Crystal  Symmetry  Case  Method  Remark  Result  measured
cadmium aluminate  #74  +4.5% biaxial strain in the (001) plane, other dimensions held  r2SCAN meta-GGA  -  orientationally averaged effective hole mass (harmonic average) 1.151 m_0; E(ε) − E(0) 48.90 meV per atom; avg. in-plane stress (+ = tension) 14.78 GPa  -
Pt4NiAl2Ru3  #38  on the lattice of Pt4NiAl2Co3  GGA-PBEsol  -  mean nearest-neighbor separation 2.571 Å; average nearest-neighbor distance at the 12-coordinate Ru site 2.636 Å  -
Ta5Cr2  R-3m  -  optB86b-vdW  -  D(E) averaged from about 0.2 eV below to about 0.2 eV above EF 1.080 states/eV per atom  -
CuAu-ordered GaP0.5As0.5  -  -  r2SCAN meta-GGA  -  atomic volume 21.4 A^3/atom  -
Mg4Cd4Te3SSe4  #1  on the lattice of Mg4Pb4Te3SSe4  HSE06 hybrid DFT  -  computed direct band gap 1.635 eV  -
ordered KBr0.8I0.2  #12  -  GGA-PBEsol  doubtful  orientationally averaged effective hole mass (harmonic average) 1.523 m_0  -
Ruddlesden–Popper Sr3Ti2O7  -  -  DD-RSH-CAM  -  computed energy gap 4.61 eV  band gap 3.2 eV (layered perovskite)
Fe2IrAl3  #123  -  PBEsol+DMFT  -  largest long-lived d-shell local moment in the paramagnetic state 0.534 Bohr magnetons; maximum instantaneous local moment of a d shell 1.704 Bohr magnetons; mass enhancement m*/m 1.654  -
RhNiP  #129  -  GGA-PBEsol  -  D(E) averaged from about 0.2 eV below to about 0.2 eV above EF 0.135 states/eV per atom; isotropic shear modulus μ (Hill approximation) 92.50 GPa; Hill-averaged Young's modulus 247.2 GPa; C11 325.3 GPa; C12 198.1 GPa; C13 196.1 GPa  -
ordered Si1.5Ge0.5C  #8  -  GGA-PBEsol  -  formation energy from the elements 0.17 eV per atom  -
Co4Si  #87  no spin  WC  -  computed energy gap 0.00 eV  -
LuInCl2Br4  C2  -  r2SCAN meta-GGA  -  average electron effective mass 0.85 m_0  -
LaNiBi2  #129  -  rMS-RPBEl  -  formation energy from the elements -0.60 eV per atom  -
Cs2Cu2Cd2Se3S  #8  -  SevenNet-l3i5 (machine-learned potential)  -  atomic volume 30.7 A^3/atom  -
C4Br4S3  P-1  -  r²SCAN+D3(BJ)  -  average electron effective mass 1.50 m_0  -
FeWP2  #187  -  MACE-MPA-0 (machine-learned potential)  -  B0 243 GPa  -